First-principles data

Compound; Space group; Method; Result
rhombohedral Mg2Zr2Ir3; R-3m; r²SCAN; "absorption of a small sphere in water (400 to 700 nm) 17 μm²/μm³; absorption of a small sphere in water (700 to 1350 nm) 5.9 μm²/μm³"
monoclinic Li2PbPuS4; P2/m; r²SCAN; "electron mass (along a) 4.1 m_e; electron mass (along b) 9.3 m_e; electron mass (normal to the ab plane) 15 m_e"
hexagonal BaMn2Al9; P6/mmm; r²SCAN; "states at the Fermi level per eV per atom of its element (Ba 5d) 0.19; states at the Fermi level per eV per atom of its element (Mn 3d) 0.50; states at the Fermi level per eV per atom of its element (Al 3p) 0.17"
orthorhombic Ti4Mn3Rh; Pmmm; r²SCAN; net magnetic moment 0.2 μB per atom
tetragonal Fr3Mg2F7; I4/mmm; HSE06; "calculated least direct gap 7.58 eV; calculated band gap with spin-orbit coupling 6.78 eV; calculated least direct gap with spin-orbit coupling 6.80 eV"
tetragonal La2CuIn8; P4/mmm; r²SCAN; "states at the Fermi level per eV per atom of its element (La 5d) 0.51; states at the Fermi level per eV per atom of its element (La 4f) 0.13; states at the Fermi level per eV per atom of its element (Cu 3d) 0.11; states at the Fermi level per eV per atom of its element (In 5s) 0.083; states at the Fermi level per eV per atom of its element (In 5p) 0.28"
tetragonal YBi(PO4)2; I-4m2; r²SCAN; "electron mass (in the ab plane) 0.84 m_e; electron mass (along c) 6.7 m_e"
monoclinic K2PuBr4Cl2; C2/m; r²SCAN+U; "mean Bader charge (K) 0.89 e; mean Bader charge (Pu) 2.15 e; mean Bader charge (Br) -0.64 e; mean Bader charge (Cl) -0.68 e"